Relaxed structures from a DFT study of these cases:
- an O vacancy with 2 La in place of 2 Hf beside it near the interface of orthorhombic HfO2(100) on amorphous SiO2
- an O vacancy near the interface of orthorhombic HfO2(100) on amorphous SiO2

They can include metastable forms and reference structures, such as a clean host or a free molecule. Learned potentials proposed many of the starting structures, and made any amorphous part.

A periodic cell (Hf48La2O173Si37, charge -1, net moment 1 μB), relaxed in HSE06:
260
Lattice="11.2608 0 0 0.0512 11.2991 0 0 0 25.829" pbc="T T T"
O 11.175 10.234 0.038
O 6.734 1.097 0.113
O 2.881 6.018 0.121
O 4.943 7.667 0.222
O 9.295 1.934 0.28
O 0.368 6.793 0.273
O 7.255 8.879 0.251
O 4.901 4.192 0.372
O 2.461 10.939 0.375
Hf 2.399 1.865 0.943
Hf 9.082 4.144 0.948
Hf 1.107 4.993 0.964
Hf 3.561 9.314 1.075
Hf 11.257 8.582 1.184
Hf 5.891 2.831 1.319
Hf 4.622 5.889 1.287
Hf 6.816 10.718 1.253
Hf 10.432 0.637 1.436
Hf 8.202 7.41 1.385
O 8.765 10.751 1.735
O 4.231 1.657 1.757
O 10.869 3.747 1.846
O 6.559 6.237 1.855
O 1.862 8.464 1.867
O 0.945 1.136 2.443
O 2.013 3.431 2.401
O 7.663 3.369 2.393
O 5.304 10.1 2.373
O 9.876 7.949 2.538
O 3.168 5.613 2.619
O 8.854 5.636 2.565
O 4.149 7.922 2.643
O 6.469 1.059 2.688
O 10.999 10.226 2.667
O 0.703 6.188 2.92
O 5.279 4.09 2.967
O 7.477 8.699 2.957
O 3.016 10.737 3.019
O 9.773 1.669 3.094
Hf 4.596 0.567 3.591
Hf 0.26 2.887 3.61
Hf 7.032 5.16 3.633
Hf 2.411 7.353 3.61
Hf 9.242 9.707 3.709
Hf 7.924 1.858 4.004
Hf 3.416 4.116 3.997
Hf 10.259 6.335 4.02
Hf 5.635 8.621 3.958
Hf 1.263 10.887 3.984
O 3.481 2.03 4.422
O 10.303 4.279 4.505
O 5.804 6.563 4.453
O 1.252 8.807 4.49
O 8.076 11.113 4.503
O 0.51 1.345 5.022
O 7.275 3.616 5.02
O 9.538 8.139 5.043
O 5.047 10.381 4.997
O 2.74 5.868 5.09
O 1.667 3.604 5.179
O 8.435 5.871 5.194
O 3.936 8.116 5.242
O 6.167 1.354 5.255
O 10.684 10.401 5.253
O 9.127 2.079 5.741
O 4.663 4.323 5.67
O 0.169 6.579 5.713
O 6.936 8.862 5.654
O 2.445 11.109 5.714
Hf 2.283 1.863 6.265
Hf 9.072 4.134 6.28
Hf 4.555 6.39 6.258
Hf 0.071 8.676 6.276
Hf 6.838 10.917 6.261
Hf 10.321 0.69 6.63
Hf 5.841 2.929 6.614
Hf 1.35 5.184 6.644
Hf 8.093 7.49 6.606
Hf 3.616 9.71 6.618
O 4.124 1.782 7.091
O 10.896 4.024 7.149
O 6.398 6.309 7.082
O 1.913 8.557 7.105
O 8.656 10.834 7.142
O 0.829 1.231 7.624
O 9.881 8.009 7.641
O 5.387 10.263 7.602
O 7.611 3.499 7.676
O 3.14 5.725 7.661
O 2.006 3.452 7.847
O 8.753 5.746 7.81
O 4.256 8.019 7.849
O 11.015 10.265 7.835
O 6.484 1.234 7.871
O 5.251 4.058 8.331
O 0.769 6.285 8.345
O 7.505 8.577 8.334
O 9.733 1.796 8.42
O 3.027 10.832 8.387
Hf 4.725 0.689 8.877
Hf 0.215 2.929 8.928
Hf 6.921 5.285 8.866
Hf 2.493 7.496 8.871
Hf 9.215 9.803 8.936
Hf 10.169 6.491 9.175
Hf 7.888 1.956 9.305
Hf 3.446 4.133 9.259
Hf 5.671 8.73 9.286
Hf 1.168 10.881 9.274
O 1.165 8.763 9.625
O 5.647 6.617 9.677
O 3.602 2.106 9.778
O 10.253 4.385 9.801
O 8.053 11.228 9.81
O 0.598 1.367 10.215
O 2.744 5.931 10.24
O 9.575 8.212 10.248
O 5.147 10.507 10.194
O 7.195 3.831 10.348
O 8.384 6.036 10.378
O 10.649 10.435 10.409
O 6.125 1.531 10.54
O 1.588 3.751 10.454
O 3.898 8.248 10.56
O 4.605 4.347 11.031
O 11.262 6.598 11.011
O 6.937 8.893 10.957
O 8.879 2.318 11.114
O 2.097 10.653 11.208
Hf 8.994 4.316 11.427
Hf 4.438 6.466 11.43
Hf 0.173 8.757 11.45
Hf 6.761 10.92 11.583
La 2.399 1.69 11.677
Hf 1.247 5.299 11.702
Hf 8.207 7.585 11.853
Hf 5.906 3.042 11.965
O 6.359 6.362 12.147
La 10.125 0.738 12.17
O 1.824 8.151 12.338
O 10.848 3.929 12.436
Hf 3.292 9.521 12.509
O 8.428 10.836 12.528
O 2.952 5.769 12.823
O 9.92 8.132 12.872
O 6.055 1.21 13.015
O 8.751 5.759 12.993
O 5.392 10.166 13.116
O 11.173 10.171 13.149
O 3.476 0.391 13.196
O 7.384 3.77 13.212
O 4.58 7.651 13.245
O 4.323 3.094 13.33
O 1.772 3.256 13.488
Si 6.085 7.173 13.586
O 7.312 8.163 13.611
Si 4.964 0.295 13.819
O 0.818 5.506 13.899
Si 0.194 3.778 13.979
Si 7.758 5.1 14.119
Si 10.375 9.118 14.083
O 10.986 2.093 14.313
Si 3.163 3.333 14.393
Si 2.354 5.941 14.357
O 2.697 9.589 14.42
O 6.417 5.922 14.609
O 0.256 8.42 14.983
O 9.204 9.53 15.132
O 3.095 4.746 15.163
O 5.003 0.567 15.446
O 2.452 7.179 15.352
Si 1.813 8.679 15.366
O 2.99 2.168 15.497
O 8.623 4.921 15.486
O 0.335 0.108 15.941
Si 11 1.602 15.871
O 9.458 1.526 16.359
Si 4.253 1.688 16.367
O 5.142 3.052 16.54
O 9.352 7.29 16.484
Si 9.11 8.888 16.621
Si 9.341 5.704 16.72
O 0.539 2.649 16.842
O 1.679 9.345 16.869
O 10.791 5.022 16.965
Si 0.469 10.372 17.197
O 7.553 2.963 17.35
O 7.673 9.132 17.384
O 10.312 9.6 17.46
Si 8.786 2.031 17.732
Si 6.102 3.486 17.762
O 3.798 1.27 17.878
Si 11.141 3.722 17.88
O 6.135 5.059 18.158
O 8.665 5.43 18.152
O 0.644 0.057 18.48
O 9.878 2.926 18.525
O 8.294 0.769 18.587
Si 7.032 8.848 18.864
Si 7.36 5.732 19.018
O 5.634 2.659 19.066
O 0.77 4.195 19.134
O 7.329 7.314 19.222
O 5.428 8.961 19.175
Si 4.326 1.762 19.346
O 1.218 6.778 19.569
O 0.705 9.321 19.902
O 7.736 9.876 19.896
Si 0.333 10.87 19.981
Si 8.519 11.28 19.979
O 4.772 0.467 20.17
Si 1.155 5.302 20.237
O 10.047 11.007 20.318
O 3.349 2.592 20.352
O 3.103 8.47 20.391
O 7.482 5.043 20.466
Si 1.537 8.093 20.461
Si 4.685 8.657 20.602
O 2.63 5.017 20.796
O 1.06 0.401 21.104
O 7.937 0.923 21.154
O 5.075 4.361 21.171
O 5.292 7.353 21.338
Si 3.574 3.865 21.37
O 0.207 5.385 21.565
Si 4.7 0.09 21.744
Si 6.565 4.582 21.711
O 4.97 9.804 21.71
O 0.946 7.851 21.948
O 7.148 3.197 22.264
O 3.289 0.438 22.379
Si 7.244 1.606 22.409
Si 1.714 0.649 22.547
O 5.804 0.905 22.59
Si 0.433 6.519 22.73
O 6.494 5.698 22.881
Si 5.497 6.978 22.904
O 3.35 3.664 22.965
O 1.392 2.128 23.116
O 4.091 6.697 23.617
O 10.351 6.67 23.61
O 8.144 1.39 23.742
O 6.206 8.185 23.74
O 1.244 10.879 23.651
O 1.631 6.223 23.757
Si 2.502 2.858 24.099
Si 2.813 6.961 24.613
O 3.312 1.76 24.931
O 2.661 8.486 25.113
Si 7.937 1.933 25.232
Si 10.162 6.433 25.226
Si 5.88 8.689 25.225
Si 1.155 11.075 25.238
O 1.868 3.593 25.455
O 10.651 4.8 25.509
O 7.442 3.432 25.575
O 5.207 10.114 25.587
O 0.594 1.243 25.744
O 8.613 5.904 25.79
O 9.664 7.98 25.802

A periodic cell (Hf48La2O173Si37, charge -2), relaxed in HSE06:
260
Lattice="11.2608 0 0 0.0512 11.2991 0 0 0 25.829" pbc="T T T"
O 11.179 10.228 0.044
O 6.736 1.086 0.111
O 2.882 6.011 0.133
O 4.941 7.66 0.225
O 7.254 8.874 0.247
O 9.297 1.918 0.262
O 0.368 6.79 0.277
O 4.91 4.192 0.369
O 2.466 10.936 0.386
Hf 9.081 4.138 0.949
Hf 2.399 1.865 0.953
Hf 1.107 4.991 0.979
Hf 3.562 9.312 1.092
Hf 11.259 8.578 1.193
Hf 5.894 2.828 1.321
Hf 4.625 5.882 1.299
Hf 6.819 10.712 1.263
Hf 10.431 0.638 1.442
Hf 8.203 7.409 1.39
O 8.767 10.75 1.734
O 4.233 1.657 1.759
O 10.867 3.735 1.844
O 6.563 6.238 1.855
O 1.863 8.461 1.873
O 0.948 1.135 2.448
O 2.012 3.431 2.401
O 7.663 3.365 2.39
O 5.303 10.098 2.38
O 9.876 7.948 2.544
O 3.167 5.612 2.627
O 8.856 5.633 2.562
O 4.15 7.92 2.647
O 6.468 1.057 2.69
O 10.999 10.226 2.671
O 0.702 6.182 2.917
O 5.28 4.095 2.96
O 7.477 8.706 2.952
O 3.018 10.735 3.022
O 9.77 1.667 3.093
Hf 4.598 0.567 3.602
Hf 0.26 2.887 3.62
Hf 7.036 5.16 3.64
Hf 2.416 7.354 3.625
Hf 9.246 9.707 3.722
Hf 7.923 1.857 4.016
Hf 3.419 4.117 4.008
Hf 10.26 6.334 4.029
Hf 5.638 8.622 3.97
Hf 1.263 10.887 3.994
O 3.486 2.033 4.423
O 5.808 6.565 4.45
O 10.302 4.279 4.502
O 1.25 8.808 4.49
O 8.075 11.112 4.506
O 0.51 1.348 5.025
O 7.274 3.617 5.019
O 9.538 8.141 5.049
O 5.048 10.383 5.003
O 2.742 5.868 5.094
O 1.668 3.605 5.174
O 8.44 5.87 5.193
O 3.935 8.117 5.239
O 6.169 1.353 5.262
O 10.687 10.403 5.258
O 9.128 2.079 5.74
O 4.666 4.324 5.667
O 0.174 6.582 5.708
O 6.937 8.863 5.655
O 2.448 11.113 5.713
Hf 2.281 1.868 6.277
Hf 9.07 4.136 6.293
Hf 4.557 6.395 6.271
Hf 0.073 8.679 6.292
Hf 6.838 10.921 6.279
Hf 5.837 2.932 6.633
Hf 8.097 7.491 6.621
Hf 3.617 9.715 6.631
Hf 10.321 0.695 6.651
Hf 1.351 5.187 6.655
O 4.122 1.782 7.1
O 10.898 4.025 7.143
O 6.404 6.305 7.075
O 1.917 8.561 7.104
O 8.658 10.836 7.148
O 0.832 1.236 7.628
O 9.888 8.008 7.649
O 5.39 10.267 7.612
O 7.612 3.5 7.676
O 3.142 5.728 7.662
O 2.008 3.455 7.837
O 8.753 5.75 7.814
O 4.264 8.017 7.834
O 11.018 10.269 7.841
O 6.481 1.237 7.884
O 5.247 4.059 8.329
O 0.768 6.286 8.337
O 7.511 8.584 8.33
O 9.729 1.799 8.42
O 3.031 10.832 8.385
Hf 4.718 0.701 8.906
Hf 0.219 2.942 8.943
Hf 6.925 5.283 8.881
Hf 2.503 7.495 8.885
Hf 9.225 9.802 8.951
Hf 10.178 6.48 9.199
Hf 7.888 1.964 9.326
Hf 3.433 4.136 9.282
Hf 5.675 8.738 9.289
Hf 1.179 10.883 9.298
O 1.173 8.763 9.628
O 5.663 6.63 9.663
O 3.587 2.106 9.807
O 10.224 4.377 9.783
O 8.067 11.234 9.822
O 0.571 1.369 10.214
O 2.746 5.934 10.239
O 5.147 10.51 10.205
O 7.193 3.832 10.348
O 9.574 8.207 10.257
O 1.583 3.757 10.438
O 8.388 6.037 10.395
O 10.661 10.415 10.415
O 6.12 1.534 10.545
O 3.897 8.256 10.514
O 4.619 4.367 11.011
O 11.28 6.59 11.008
O 6.939 8.899 10.956
O 8.86 2.319 11.14
O 2.116 10.685 11.196
Hf 4.432 6.487 11.419
Hf 9.005 4.318 11.455
Hf 0.184 8.733 11.462
Hf 6.762 10.926 11.596
La 2.332 1.737 11.72
Hf 1.244 5.288 11.794
Hf 8.214 7.591 11.87
Hf 5.89 3.062 11.973
O 6.352 6.393 12.142
La 10.118 0.718 12.174
O 1.863 8.191 12.33
O 10.839 3.946 12.414
Hf 3.305 9.568 12.523
O 8.418 10.804 12.542
O 3.034 5.779 12.817
O 9.936 8.11 12.895
O 6.072 1.244 13.027
O 8.727 5.771 13.018
O 11.182 10.146 13.141
O 5.402 10.206 13.141
O 3.491 0.432 13.168
O 7.352 3.794 13.228
O 4.585 7.725 13.21
O 4.295 3.13 13.319
O 1.731 3.387 13.431
Si 6.072 7.209 13.574
O 7.311 8.185 13.615
Si 4.965 0.344 13.82
O 0.851 5.786 13.803
Si 0.023 3.765 14.081
Si 7.727 5.122 14.142
Si 10.405 9.102 14.099
O 11.097 1.863 14.201
Si 2.364 6.041 14.324
Si 3.104 3.426 14.351
O 2.693 9.671 14.425
O 6.378 5.957 14.6
O 0.296 8.448 15.018
O 3.056 4.819 15.154
O 9.23 9.507 15.153
O 2.557 7.262 15.345
O 4.974 0.629 15.443
Si 1.855 8.724 15.382
O 2.96 2.245 15.456
O 8.534 4.951 15.543
Si 11.027 1.563 15.797
O 0.329 0.061 15.978
O 9.466 1.543 16.28
Si 4.21 1.763 16.337
O 5.124 3.105 16.544
O 9.385 7.271 16.512
Si 9.14 8.864 16.64
Si 9.349 5.683 16.741
O 0.547 2.581 16.837
O 1.719 9.348 16.907
O 10.792 5.001 16.996
Si 0.485 10.35 17.231
O 7.543 2.93 17.338
O 7.694 9.107 17.396
O 10.332 9.566 17.501
Si 8.8 2.007 17.669
O 3.751 1.33 17.848
Si 6.108 3.486 17.761
Si 11.153 3.671 17.852
O 6.158 5.054 18.183
O 8.687 5.424 18.19
O 0.657 0.03 18.519
O 8.329 0.73 18.528
O 9.876 2.89 18.495
Si 7.038 8.837 18.868
Si 7.38 5.728 19.043
O 5.626 2.653 19.06
O 0.768 4.142 19.133
O 5.426 8.928 19.157
Si 4.3 1.775 19.319
O 7.348 7.312 19.259
O 1.172 6.746 19.564
O 0.681 9.296 19.95
O 7.702 9.898 19.896
Si 8.514 11.29 19.948
Si 0.317 10.848 20.007
O 4.723 0.456 20.125
Si 1.131 5.264 20.226
O 3.091 8.419 20.348
O 10.027 10.988 20.332
O 3.343 2.597 20.353
O 7.487 5.042 20.496
Si 1.524 8.053 20.455
Si 4.668 8.631 20.574
O 2.614 5.015 20.793
O 1.033 0.388 21.131
O 7.937 0.975 21.099
O 5.064 4.373 21.171
O 5.281 7.344 21.338
Si 3.565 3.869 21.368
O 0.199 5.346 21.571
Si 4.678 0.081 21.7
Si 6.55 4.584 21.724
O 4.928 9.793 21.672
O 0.973 7.802 21.956
O 7.114 3.195 22.286
O 3.286 0.446 22.368
Si 7.236 1.601 22.382
O 5.806 0.874 22.535
Si 1.711 0.645 22.558
Si 0.438 6.479 22.736
O 6.476 5.7 22.896
Si 5.481 6.981 22.906
O 3.344 3.662 22.964
O 1.389 2.124 23.127
O 4.075 6.698 23.617
O 10.354 6.656 23.611
O 8.124 1.373 23.724
O 6.187 8.194 23.737
O 1.257 10.871 23.665
O 1.626 6.188 23.777
Si 2.502 2.857 24.106
Si 2.802 6.952 24.624
O 3.315 1.759 24.935
O 2.65 8.476 25.121
Si 7.934 1.92 25.22
Si 10.164 6.428 25.23
Si 5.873 8.687 25.23
Si 1.161 11.069 25.25
O 1.869 3.59 25.462
O 10.653 4.796 25.514
O 7.445 3.42 25.567
O 5.201 10.11 25.597
O 0.598 1.238 25.749
O 8.614 5.9 25.79
O 9.666 7.976 25.804

A periodic cell (Hf48La2O173Si37, charge -2), relaxed in HSE06:
260
Lattice="11.2608 0 0 0.0512 11.2991 0 0 0 25.829" pbc="T T T"
O 9.658 8.003 0.007
O 11.174 10.239 0.033
O 6.724 1.104 0.124
O 2.887 6.033 0.15
O 4.949 7.658 0.212
O 7.25 8.879 0.243
O 9.287 1.944 0.279
O 0.359 6.806 0.308
O 4.89 4.192 0.379
O 2.454 10.947 0.376
Hf 2.394 1.868 0.948
Hf 9.08 4.157 0.953
Hf 1.105 5.002 0.981
Hf 3.559 9.334 1.103
Hf 11.258 8.601 1.203
Hf 5.88 2.835 1.334
Hf 4.628 5.893 1.302
Hf 6.816 10.718 1.256
Hf 10.425 0.643 1.433
Hf 8.198 7.419 1.4
O 8.764 10.749 1.726
O 4.227 1.648 1.754
O 10.867 3.739 1.837
O 6.566 6.231 1.859
O 1.864 8.462 1.876
O 0.947 1.128 2.434
O 2.008 3.427 2.399
O 7.665 3.363 2.398
O 5.309 10.088 2.376
O 3.173 5.602 2.627
O 8.858 5.631 2.557
O 4.154 7.907 2.632
O 9.883 7.943 2.554
O 6.463 1.053 2.688
O 10.994 10.228 2.661
O 0.708 6.164 2.922
O 5.28 4.08 2.97
O 7.478 8.697 2.953
O 3.02 10.716 2.995
O 9.769 1.661 3.089
Hf 4.6 0.554 3.596
Hf 0.258 2.876 3.611
Hf 7.039 5.144 3.639
Hf 2.42 7.339 3.618
Hf 9.25 9.697 3.72
Hf 7.92 1.847 4.01
Hf 3.411 4.1 4
Hf 10.263 6.32 4.024
Hf 5.639 8.601 3.959
Hf 1.264 10.874 3.978
O 3.476 2.013 4.403
O 5.803 6.544 4.445
O 10.296 4.261 4.497
O 1.243 8.791 4.476
O 8.07 11.098 4.495
O 0.51 1.326 5.001
O 7.269 3.6 5.022
O 9.534 8.122 5.045
O 5.045 10.358 4.989
O 2.735 5.846 5.089
O 6.163 1.334 5.247
O 1.664 3.581 5.165
O 8.438 5.85 5.181
O 3.929 8.09 5.215
O 10.681 10.386 5.234
O 6.934 8.837 5.643
O 9.121 2.057 5.734
O 4.658 4.297 5.66
O 0.169 6.555 5.704
O 2.452 11.084 5.687
Hf 2.282 1.84 6.26
Hf 9.067 4.113 6.289
Hf 4.551 6.366 6.258
Hf 0.074 8.653 6.272
Hf 6.833 10.897 6.258
Hf 10.316 0.671 6.631
Hf 5.829 2.911 6.624
Hf 1.342 5.15 6.647
Hf 8.09 7.457 6.604
Hf 3.618 9.68 6.606
O 4.133 1.736 7.06
O 10.893 3.983 7.134
O 6.399 6.27 7.061
O 1.919 8.53 7.088
O 8.649 10.799 7.135
O 0.827 1.196 7.578
O 9.882 7.97 7.634
O 5.396 10.225 7.591
O 7.607 3.468 7.675
O 3.138 5.684 7.652
O 2.001 3.418 7.829
O 8.748 5.717 7.795
O 4.261 7.973 7.806
O 11.016 10.223 7.784
O 6.498 1.196 7.87
O 5.234 4.022 8.321
O 0.763 6.232 8.327
O 7.5 8.541 8.318
O 3.049 10.794 8.343
O 9.721 1.758 8.42
Hf 4.734 0.664 8.869
Hf 0.222 2.903 8.942
Hf 6.912 5.252 8.869
Hf 2.513 7.421 8.869
Hf 9.215 9.734 8.896
Hf 10.171 6.431 9.19
Hf 1.202 10.795 9.218
Hf 7.877 1.951 9.32
Hf 3.414 4.097 9.285
Hf 5.654 8.683 9.274
O 5.629 6.573 9.649
O 1.172 8.673 9.588
O 3.585 2.071 9.712
O 10.198 4.333 9.767
O 8.138 11.211 9.868
O 0.6 1.266 10.111
O 9.553 8.157 10.238
O 5.124 10.467 10.18
O 7.17 3.804 10.341
O 2.734 5.886 10.251
O 10.697 10.286 10.303
O 8.362 6.01 10.37
O 6.111 1.491 10.53
O 1.546 3.71 10.463
O 3.896 8.204 10.505
O 6.892 8.841 10.934
O 4.596 4.293 11.024
O 11.258 6.533 11.004
O 8.838 2.315 11.145
O 2.127 10.575 11.132
Hf 8.98 4.307 11.441
Hf 4.41 6.425 11.428
Hf 0.213 8.644 11.432
La 2.368 1.613 11.621
Hf 6.717 10.858 11.591
La 9.995 0.493 11.866
Hf 1.222 5.279 11.887
Hf 8.207 7.577 11.859
Hf 5.898 3.021 11.985
O 6.334 6.34 12.134
O 1.883 8.093 12.291
O 10.789 4.009 12.473
Hf 3.319 9.499 12.471
O 8.333 10.623 12.562
O 3.053 5.714 12.864
O 9.945 8.076 12.873
O 6.062 1.189 13.018
O 8.707 5.776 12.972
O 11.189 10.123 13.07
O 5.378 10.157 13.136
O 3.479 0.389 13.151
O 7.38 3.768 13.216
O 4.58 7.682 13.2
Si 0.188 2.725 13.296
O 1.796 3.326 13.341
O 4.36 3.115 13.384
Si 6.064 7.159 13.565
O 7.299 8.139 13.611
Si 4.944 0.301 13.813
O 0.851 5.818 13.839
Si 7.745 5.11 14.111
Si 10.41 9.099 14.05
Si 3.118 3.394 14.35
Si 2.343 6.006 14.364
O 2.699 9.62 14.358
O 6.389 5.914 14.599
O 10.963 2.652 14.841
O 0.302 8.469 14.988
O 9.244 9.528 15.107
O 3.005 4.76 15.186
Si 1.867 8.701 15.342
O 4.938 0.602 15.435
O 2.899 2.2 15.436
O 2.571 7.24 15.375
O 8.631 4.972 15.464
O 0.399 0.248 15.975
Si 11.043 1.732 16.146
Si 4.166 1.741 16.317
O 5.065 3.103 16.48
O 9.444 7.319 16.496
O 9.5 1.496 16.593
Si 9.18 8.915 16.605
Si 9.361 5.727 16.697
O 1.75 9.407 16.828
O 10.762 4.976 17.015
Si 0.545 10.427 17.163
O 0.563 2.603 17.273
O 7.491 3.034 17.273
O 7.739 9.155 17.38
O 10.378 9.664 17.423
Si 6.033 3.554 17.685
O 3.731 1.339 17.842
Si 8.681 2.12 17.821
Si 11.047 3.774 18.07
O 6.079 5.128 18.088
O 8.616 5.501 18.105
O 0.796 0.01 18.498
O 8.034 0.917 18.669
O 9.711 3.045 18.67
Si 7.045 8.892 18.841
O 5.561 2.755 19.006
Si 7.307 5.778 18.958
O 7.269 7.352 19.214
O 5.437 9.051 19.154
Si 4.269 1.841 19.3
O 0.644 4.305 19.308
O 1.244 6.879 19.654
O 7.771 9.893 19.885
Si 8.401 0.049 19.969
Si 0.312 10.928 19.966
O 4.745 0.562 20.139
O 0.555 9.354 20.055
O 10.022 11.211 20.121
O 3.293 2.658 20.327
Si 1.138 5.414 20.336
O 7.431 5.068 20.397
O 3.076 8.677 20.378
Si 1.538 8.205 20.537
Si 4.677 8.773 20.58
O 2.615 5.085 20.862
O 0.981 0.464 21.124
O 7.915 0.863 21.249
O 5.056 4.364 21.177
O 5.209 7.437 21.323
Si 3.548 3.896 21.379
O 0.185 5.503 21.646
Si 4.678 0.186 21.713
Si 6.554 4.62 21.669
O 5.025 9.911 21.682
O 1.06 7.922 22.059
O 7.189 3.254 22.224
O 3.247 0.466 22.334
Si 7.215 1.664 22.422
Si 1.678 0.685 22.547
O 5.731 1.052 22.577
O 6.484 5.765 22.812
Si 0.457 6.61 22.81
Si 5.465 7.028 22.874
O 3.342 3.67 22.972
O 1.366 2.16 23.13
O 4.082 6.705 23.616
O 1.236 10.901 23.649
O 10.36 6.772 23.657
O 6.175 8.226 23.721
O 8.103 1.434 23.755
O 1.628 6.227 23.83
Si 2.49 2.872 24.109
Si 2.83 6.977 24.645
O 3.295 1.759 24.925
O 2.671 8.503 25.129
Si 5.87 8.696 25.224
Si 1.151 11.086 25.238
Si 7.92 1.952 25.252
Si 10.159 6.46 25.256
O 1.869 3.604 25.467
O 10.648 4.823 25.511
O 7.428 3.45 25.593
O 5.201 10.12 25.599
O 0.586 1.252 25.741
O 8.608 5.922 25.79
